| Compound | Symmetry | System | Functional | Remark | Result |
|---|---|---|---|---|---|
| bare amorphous InGaZnO4 | - | Cl atom (in Cl3Si; bonded to Si; one of 2 alike) of reacted SiCl4 (split into Cl3Si (on O and Zn) and Cl (on Ga)), coverage 0.86 per nm² | r2SCAN ΔSCF on r2SCAN+rVV10 geometries | its lab check passed, but had no case like this; one small patch, and a learned potential made the glass; other products may be lower | E_B(Cl 2p3/2) (adsorbate-free surface E_vac = 0, calibrated to one experimental line) 205.89 eV |
| β-Si3N4 | - | O–vacancy complex (ON–VN), charge -1, spin 1/2, on the N site with 3 Si at a mean 1.73 Å and the N site with 3 Si at a mean 1.74 Å, about Cs symmetry, nucleus: Si with 3 N at 1.73 to 1.78 Å and 1 Si at 2.33 Å, 2.33 Å from the atom with the most spin, mean of 2 alike | PBEsol on HSE06 geometries | the isotropic part lacks core polarization | Si-29 contact hyperfine constant 23.1 MHz; anisotropic HF interaction constant b for ²⁹Si (defined by A∥ = a + 2b) -2.56 MHz |
| Σ = 17 (410)[001] symmetrical tilt boundary in CsCl-type RuAl | - | - | r2SCAN | not checked against measurements; a lower structure may exist | W_sep (to plain, relaxed crystal faces) 3.95 J/m2 |
| gas-phase electron-impact dissociative ionization e + TiCl(OH)3 → Ti(OH)3⁺ + Cl + 2e | - | - | PBE0-D3(BJ)//ωB97X-D3(BJ) | not checked against measurements | minimum energy thermochemically required for the reaction at 0 K 11.53 eV |
| clean (101) facet of anatase-phase TiO2 | - | ordered monolayer of the thiol C8H18S (R-SH → RS* + H*, R = octyl, H* on a surface anion), grafting density 3.45 molecules/nm², 2 per simulation cell | r2SCAN+rVV10 on rev-vdW-DF2 geometries | this kind of calculation missed its lab check; such changes were mostly too negative; protons moved, so the layer isn't quite the equation's product | surface-dipole contribution to the work function change on coating (vacuum-level step, no band bending) -1.57 eV |
| Si atom adsorbed on the Si-terminated C40-NbSi2(10-11) surface | - | top atoms rearranged into the most stable geometry found in the bulk-terminated surface cell | r2SCAN | not checked against measurements; this form of the face wouldn't be stable in equilibrium | E_f^eff at 300 °C (relative to stoichiometric bulk) -0.23 eV |
| the reaction Al(CH3)* + H* → Al* + CH4* on Cu(111) | - | - | r2SCAN+rVV10//rev-vdW-DF2 | the same calculation in rev-vdW-DF2 missed its lab check | transition-state energy relative to the separately adsorbed reactants 1.96 eV |
| the reaction OH* → H* + O* on Si-terminated tetragonal MoSi2(112) precovered with 12.1 O per nm² | - | 1.24 nm² cell | optB88-vdW//rev-vdW-DF2 | the same calculation in rev-vdW-DF2 missed its lab check on clean surfaces' barriers; the layer has a lower arrangement that the search missed; the barrier may be too high, as the path starts above the reactants' lowest state; the surface itself rearranges; may include a further rebuilding of the surface | transition-state destabilization relative to the clean surface, both energies referenced to the gas (positive = less stable) 0.14 eV |
| c-Si | - | Zn–Ni complex (Zn_Si–Ni_i), spin magnetic moments of 2 and 1 μB in charge states 0 and -1, respectively | r2SCAN + one-dimensional multiphonon theory with HSE06 coupling | the spin is unsure; from an extrapolated curve; other routes probably dominate; such values missed their lab check badly, and real capture can be far faster | direct multiphonon electron capture cross-section at room temperature, charge state 0 1.7e-17 cm²; direct nonradiative multiphonon hole capture cross section at room temperature, initial charge state -1 1.8e-23 cm² |
| α-cristobalite SiO2(101) with 4.9 single silanols per nm² | - | surface O atom (bonded to H and Si, and to Hf of the adsorbate; level with the adsorbate-free surface's top heavy atom) beside the adsorbed product of the step O-Hf(NEt2)3* → O-Hf(NHEt)(NEt2)2* + CH2=CH2 (earlier: Hf(NEt2)4 binds at O-H and loses NEt2 as HNEt2), coverage 0.61 per nm² | PBEsol ΔSCF on r2SCAN+rVV10 geometries | its lab check passed, but had no case like this; the product may have lower forms | E_B(O 1s) (adsorbate-free surface E_vac = 0, calibrated to one experimental line) 538.69 eV; O 1s chemical shift referenced to the substrate's own O 1s line 0.75 eV |
| single gas-phase pair of neutral H and Na atoms | - | lowest-energy state found, classical scattering from the repulsive branch, as a function of c.m. collision energy | scalar-relativistic CCSD(T) | not checked against measurements | diffusion cross-section Q⁽¹⁾ at E = 100 eV 0.464 Å²; diffusion cross-section Q⁽¹⁾ at E = 300 eV 0.184 Å²; diffusion cross-section Q⁽¹⁾ at E = 1000 eV 0.0525 Å² |
| O vacancy with added H near the amorphous SiO2/amorphous InGaZnO4 interface (model 2) | - | within non-crystalline SiO2, 1.8 Å from interface no. 2 | HSE06 | one site in one model; the passivant doesn't stay bonded at the defect; its depth differs with its charge; not checked against measurements | H binding energy with E_F at the valence band edge of a-InGaZnO4 (free-atom reference, positive = bound) 4.79 eV; H binding energy with E_F at midgap of a-InGaZnO4 (free-atom reference, positive = bound) 3.48 eV |
| tetragonal BaTiO3 | - | Ru interstitial (Ru_i) | r2SCAN | the perfect host is probably unstable at 0 K; the spin is unsure; a lower state may be missing | unpaired-spin count for q = +4 4; unpaired-spin count for q = +3 3; unpaired-spin count for q = +2 2; unpaired-spin count for q = +1 1; unpaired-spin count for q = 0 0.0; μ_Ru in the PAW sphere at defect charge state q = +4 2.50 Bohr magnetons |
| adlayer of iPr-amd on Co/Si-terminated CoSi(100) | - | 1.56 nm² cell, iPr-amd: N,N'-diisopropylacetamidinate | r2SCAN+rVV10//rev-vdW-DF2 | not checked against measurements; the slab's lower magnetic state isn't used | Ē_f per adsorbate (θ = 0.6 nm⁻², zero of energy: CH4(g), NH3(g), H2(g)) 5.39 eV; Ē_f per adsorbate (θ = 1.3 nm⁻², zero of energy: CH4(g), NH3(g), H2(g)) 5.37 eV; Ē_f per adsorbate (θ = 1.9 nm⁻², zero of energy: CH4(g), NH3(g), H2(g)) 5.71 eV |
| the reaction Al(CH3)I2* → Al(CH3)I* + I* on Mo(110) | - | - | harmonic transition-state theory on r2SCAN+rVV10//rev-vdW-DF2 | the same calculation in rev-vdW-DF2 missed its lab check on barriers; an adsorbate has partly split; a pose with a barely broken bond is lower; the path may not begin at the reactant's pose | common logarithm of the rate constant of the back reaction in s⁻¹ per site, at 300 °C and unit coverages -20.1 |
| Si at the Σ5 (210)[001] symmetric tilt grain boundary in fcc Ir | - | substituting on the most compressed Ir site, one solute atom per 0.83 nm² | r2SCAN | this method missed its lab check | energy change on moving the solute from a substitutional site in bulk Ir to the segregation site -0.07 eV |
| one Ga atom on a substrate-free 1T-SnS2 single layer with an isolated S vacancy in the upper atomic plane of S | - | binding site reached from above, in-plane periodic sheet, 47 atoms per cell excluding the adatom | r2SCAN+rVV10 | - | E_HOMO vs. vacuum level on the side with the atom -5.59 eV; LUMO level, with the atom-side vacuum level as zero -5.18 eV |
| F-covered bixbyite Y2O3(111) with 3.1 F atoms per nm² | - | reaction Y* + 3 F* + 3 CH4(g) → Y vacancy + Y(CH3)3(g) + 3 HF(g) at a top Y atom (originally bonded to 3 O and 3 F), lateral cell area of 1.94 nm² | rev-vdW-DF2//r2SCAN+rVV10 | r2SCAN+rVV10 missed its lab check on which materials etch | energy of the overall reaction per atom removed 15.98 eV |
| amorphous Al2O3 with 7.2 OH per nm² | - | band of the O-H stretch of hydrogen-bonded OH bonded to two Al (one mode per cell), 1.1 nm² cell | r2SCAN+rVV10 | one small patch, and a learned potential made the glass | average bond length for the stretching mode 0.981 Å; Cartesian force constant of the bonded pair projected onto the bond axis 40.9 eV/Å²; H-bond contact distance between H and O 1.88 Å |
| Ta2Be | I4/mcm | (100) top surface, current in that plane and perpendicular to [001], single crystal with fully diffuse surfaces | r2SCAN + a Boltzmann size-effect model | not checked against measurements; its bulk resistivity comes from a calculation that missed its lab check | 295 K resistivity of a 5 nm-thick film 45.5 μΩ cm; 295 K resistivity of a 10 nm-thick film 40.6 μΩ cm; 295 K resistivity of a 20 nm-thick film 38.2 μΩ cm |
| B4 ZnO | - | As at the O position (AsO), defect charge -1, concentration 1e20 cm⁻³, carrier-phonon scattering not included | r2SCAN + T-matrix and Boltzmann transport | this method missed its lab check on dopants that give free carriers; the defect's scattering is probably a little low | average defect scattering rate of 1.5 THz phonons from the force-constant difference alone 6.6 ns⁻¹; average defect scattering rate of 2 THz phonons from the force-constant difference alone 38 ns⁻¹; average defect scattering rate of 3 THz phonons from the force-constant difference alone 58 ns⁻¹; average defect scattering rate of 4 THz phonons from the force-constant difference alone 61 ns⁻¹ |
| the gas-phase dissociative electron attachment e⁻ + Zr(GeH3)Cl3 → ZrCl3⁻ + GeH3 | - | - | r2SCAN-D4//ωB97X-D3(BJ) | not checked against measurements; a ground state's spin is unsure | minimum energy thermochemically required for the reaction at 0 K 0.99 eV |
| perovskite compound CaTiO3 | - | (001) film clamped to the lattice of SrMoO3, space group Pmn21, pseudocubic axes a ≤ b, single domain at 0 K and fixed strain | PBEsol | the same calculation in r2SCAN+rVV10 missed its lab check; the cell is polar, so this may be a frozen ferroelectric's response; r2SCAN+rVV10 overestimates undoped CaTiO3's permittivity | out-of-plane dielectric constant between fields of ±1 MV/cm 47.0; out-of-plane ΔP at 1 MV/cm 4.07 μC/cm²; out-of-plane energy storage density at 1 MV/cm 2.03 J/cm³ |
| bare W(110) against amorphous Si3N4 having 4.3 NH2 and 4.3 NH sites per nm² | - | initial uptake of dicarbonyl(methylcyclopentadienyl)(nitrosyl)molybdenum after the inhibitor aniline (100 Pa; a full layer wherever it stays), at 10 Pa precursor | transition-state theory on r2SCAN+rVV10 (no better than guessing on published processes) | this method missed its lab check on sticking probabilities; first steps on ideal surfaces, not a film's selectivity; one patch of a glass that a learned potential made; the slab has a lower form; this approach missed its lab check on selectivity; uptake on W(110) may be too high | log10[uptake rate on W(110) / uptake rate on Si3N4] at 150 °C 11.4; log10[uptake rate on W(110) / uptake rate on Si3N4] at 250 °C 10.3; log10[uptake rate on W(110) / uptake rate on Si3N4] at 350 °C 9.5 |